First-principles data

When Ba2NRhZn [P21/m, No. 11] is calculated with r2SCAN+rVV10, the states at the Fermi level is 0.21 per eV per atom.

When Li4Te8TmY3 [R-3m, No. 166] is calculated with hybrid DFT (HSE06) (remark: 4f levels left out), the calculated band gap is 1.6 eV.